{"formula": "the Si-terminated fluorite NiSi2(111) / 8 O atoms per nm² / Si-terminated fluorite NiSi2(111) junction", "case": "listed from the bottom up, close-packed rows parallel, the two leads twinned", "xc": "r2SCAN meta-GGA", "remark": "an idealized interface", "average net charge of the interlayer's oxygen atoms from Bader partitioning [e]": -1.70, "nearest-neighbour O–Si spacing (minimum) [Å]": 1.64, "nearest-neighbour O–Ni spacing (minimum) [Å]": 3.36}
{"formula": "low-density a-InGaZnO4 (ρ = 5.24 g/cm³)", "case": "Zn atom (bonded to 4 O at 1.91 to 2.08 Å), sample 4, generated by quenching, no defect introduced", "xc": "LAK on r2SCAN geometries", "remark": "such values missed their lab check; a learned potential made the glass", "electric quadrupole interaction constant C_Q(⁶⁷Zn) [MHz]": -8.3}
{"formula": "monoclinic ZrO2", "sg": "P21/c", "case": "interstitial C, charge +1, spin 1/2, about C1 symmetry", "xc": "r2SCAN on HSE06 geometries", "remark": "this charge is never the stable one", "integrated spin density summed over all C sites [electrons]": 0.56, "integrated spin density summed over all O sites [electrons]": 0.29, "integrated spin density summed over all Zr sites [electrons]": 0.15}
{"formula": "a-Al2O3 (7.2 OH/nm²)", "case": "butanoic acid adsorbed, 1.11 nm² supercell", "xc": "r2SCAN+rVV10", "remark": "one patch of a glass that a learned potential made; the slab has a lower form", "change in the surface-normal dipole moment per cell on adsorption, positive if its positive end is on the vacuum side [e Å]": 0.38, "shift in the adsorption energy due to zero-point vibrations [eV]": 0.02, "adsorption entropy ΔS_ads at 250 °C and 1 bar, harmonic approximation [J/(mol K)]": -204}